r2SCAN + Boltzmann transport with a constant mean free path predicts that Ag1 Sr1 (space group Pnma) (structure optimized with r2SCAN, axes chosen so that a > c > b) (remark: not checked against measurements) has a [ρ(B) − ρ(0)]/ρ(0) (orbital, B ⊥ J, mean of three axes, Bλ = 100 T nm) of 2.9 %, a [ρ(B) − ρ(0)]/ρ(0) (orbital, B ⊥ J, mean of three axes, Bλ = 1000 T nm) of 57 %, a longitudinal orbital MR (three-axis average, field × mean free path = 100 T nm) of 1.2 % and a longitudinal orbital MR (three-axis average, field × mean free path = 1000 T nm) of 21 %. ωB97M-V//ωB97X-D3(BJ) (ωB97X-V for some structures) predicts that the reaction NiCl2(g) + Si2H6(g) → Ni(SiH3)Cl(g) + SiH3Cl(g) has a transmission coefficient κ (Eckart tunneling, highest TS, 100 °C) of 1, a transmission coefficient κ (Eckart tunneling, highest TS, 200 °C) of 1, a transmission coefficient κ (Eckart tunneling, highest TS, 300 °C) of 1 and a transmission coefficient κ (Eckart tunneling, highest TS, 400 °C) of 1. HSE06 on r2SCAN geometries gives the 90° Shockley partial dislocation in aluminum arsenide (space group F-43m) (Burgers vector 1/6⟨112⟩, line along ⟨110⟩, glide plane (111), core structure: glide set, with the double-period reconstruction, dipole array with cores 20 Å apart) (remark: this method missed its lab check) a HOMO position above bulk E_v, both cores considered, bulk bandgap 2.09 eV of 0.77 eV and a lowest empty electronic level of the two cores, referenced to the bulk E_v (E_g,bulk = 2.09 eV) of 1.68 eV. rev-vdW-DF2//r2SCAN+rVV10 predicts that the reaction Zr(acac)* + F* + Hacac(g) → Zr(acac)2* + HF(g) at a top Zr atom (originally bonded to 6 F) on β-phase ZrF4(100) (1.54 nm² surface cell) (remark: not checked against measurements; crowded by its periodic images) has a ligand uptake energy (negative = exothermic) of -0.13 eV. DFT-r2SCAN gives a freestanding 0.56-nm-thick (10-10)-oriented thin film of molybdenum phosphide (space group P-6m2) (4 atomic layers thick, inequivalent surfaces, P termination on top) (remark: not checked against measurements) a per-atom excess energy E_exc vs. bulk (0 K) of 0.715 eV atom⁻¹ and a surface excess energy based on nominal area at 0 K of 2.23 J/m². rev-vdW-DF2 gives atomic N adsorbed on Si/Ti-terminated C54-TiSi2(131) (axes a < b < c) (remark: this method missed its lab check) an E_f (vs. NH3(g), H2(g)) of -0.78 eV. r2SCAN+rVV10 gives CoCp2 adsorbed on bare Si0.5Ge0.5(100), with buckled dimers (p(2×2)) (adsorbed without dissociation, 0.82/nm²) (remark: partly dissociated, with a bond stretched by over 18%; one random arrangement of the alloy) a total Bader charge summed over the adsorbate atoms, net of nuclear charge of -0.40 e, an adsorbate-induced shift of the vacuum level of -0.73 eV and an absolute net spin population of the adsorbate from Hirshfeld analysis of 1.02 μB. DFT-r2SCAN gives the Σ25 (534)[11-2] symmetric tilt grain boundary in CsCl-type NiAl (remark: not checked against measurements; the work of separation may be too high; may not be converged; the cut leaves faces that lie above the crystal's plain ones) a separation energy of 3.42 J/m². DFT-PBEsol predicts that the band of the bend of GeH bonded to Ge and two Si (4 modes per cell) at the reacting site after the step H* + H* → H2(g) (with one atom from each of two neighbouring top atoms that aren't dimerised (GeH-H and GeH-H); each site atom also has an outer H) on Si(001)-(2×1) surface covered with adsorbed hydrogen (cell area 2.4 nm²) (remark: not checked against measurements; the product may have lower forms) has an integrated IR absorption intensity per cell, polarised along the surface normal of 0.1 km/mol. HSE06 ΔSCF on r2SCAN+rVV10 geometries gives a Hf atom (in C7H11HfN; bonded to N and 5 C, and to 4 O of the surface) of the adsorbed product of the step O-H* + O-Hf(C5H5)(NMe2)2* → (O)2Hf(C5H5)(NMe2)* + HNMe2 (earlier: HfCp(NMe2)3 binds at O-H and loses NMe2 as HNMe2) on hydroxyl-covered monoclinic HfO2(-111) with OH densities of 2.3 nm⁻² (terminal) and 2.3 nm⁻² (bridging) (0.76 nm⁻² coverage) (remark: its lab check passed, but had no case like this; its calibration, in a metal, may not carry over; the product may have lower forms; less sure for a transition metal in a compound) a Hf 4f7/2 BE (vs. E_vac of the adsorbate-free surface, one-point calibration to experiment) of 20.77 eV. rev-vdW-DF2 gives the band of the bend of NH bonded to three Al (10 modes per cell) on (10-10) surface of AlN with one OH group bonded to each outermost aluminum and one hydrogen atom to each outermost nitrogen (cell area 0.9 nm²) (remark: not checked against measurements) an integrated IR absorption intensity per cell, polarised along the surface normal of 15 km/mol. optB88-vdW//r2SCAN+rVV10 gives the reaction MoOCl4 → MoOCl3* + Cl* at a full inhibitor layer of bis(dimethylamino)dimethylsilane (bound by SiMe2(NMe2)2 → SiC6H17N2* + ½ H2; 2.0 per nm²), less one molecule per cell, on bare Mo(110) slab (1.54 nm² supercell) (remark: not checked against measurements; other bonds change too) an E(adsorbed products) − E(separated reactants) of -6.87 eV. LAK on r2SCAN geometries predicts that an O atom (bonded to 1 In, 1 Ga and 2 Zn; 2.94 Å from the defect) at an O vacancy (charge 0; the missing O was bonded to 2 In, 1 Ga and 1 Zn; nearest metals Zn at 1.5 Å, In at 1.9 Å, Ga at 2.5 Å, In at 2.6 Å and Zn at 3.1 Å) in amorphous indium gallium zinc oxide with an atomic ratio of In:Ga:Zn = 2:1:2 (remark: such values missed their lab check; a learned potential made the glass) has an oxygen-17 quadrupolar coupling C_Q of -1.39 MHz. HSE06 on r2SCAN geometries predicts that an O atom (bonded to 2 In and 1 Zn; 2.69 Å from the defect) at interstitial H (charge -1; as a hydroxyl; nearest metals Zn at 2.4 Å, In at 2.7 Å, Zn at 2.8 Å, In at 2.9 Å and In at 2.9 Å) in InGaZnO4 in a low-density amorphous state at 5.24 g/cm³ (remark: such values missed their lab check; a learned potential made the glass; it may ionize in a larger cell; metals trap two of the electrons, and in HSE06 such forms are almost never as stable as charge +1) has an oxygen-17 quadrupolar coupling C_Q of 3.85 MHz. HSE06 + Boltzmann transport with a constant mean free path gives As2 Ni4 Y1 (space group P4_2/mnm) (relaxed using the r2SCAN functional) (remark: the same calculation in r2SCAN missed its lab check) an apparent Hall density at T = 295 K based on the magnitude of the average R_H of 1.95 ×10²² cm⁻³ and a ratio of Hall mobility to mean free path (in nm) at 295 K of 2.02 cm2/V·s. DFT-r2SCAN gives a freestanding 1.33-nm-thick (100)-oriented thin film of rhodium metal (space group Fm-3m) (number of atomic layers N = 7) a N(E_F) of 1.30 states/(eV atom).